DFT results

crystal  symmetry  method  result
ZnVO(PO4)  C2/c  r²SCAN+U  Néel temperature TN 16 K; magnetic ordering temperature in the mean-field approximation 70 K; Curie–Weiss θ 64 K; spin-wave bandwidth 36 meV; maximum magnon propagation speed 2.1 km s⁻¹; lowest spin-wave speed c_min 0.08 km s⁻¹
CsMnBr2Cl  P4/mmm  r²SCAN+U+rVV10  Néel temperature TN 72 K; magnetic ordering temperature in the mean-field approximation 107 K; Curie–Weiss θ -145 K; spin-wave bandwidth 11 meV; maximum magnon propagation speed 5.4 km s⁻¹
Y8Co5  P2_1/c  DFT-r2SCAN  Néel temperature TN 268 K; magnetic ordering temperature in the mean-field approximation 949 K; Curie–Weiss θ 674 K; spin-wave bandwidth 681 meV; maximum magnon propagation speed 28 km s⁻¹; lowest spin-wave speed c_min 17 km s⁻¹
Li2Co(PO4)F  Pnma  r²SCAN+U  Néel temperature TN 14 K; magnetic ordering temperature in the mean-field approximation 20 K; Curie–Weiss θ -19 K; spin-wave bandwidth 3.8 meV; maximum magnon propagation speed 1.8 km s⁻¹; lowest spin-wave speed c_min 1.4 km s⁻¹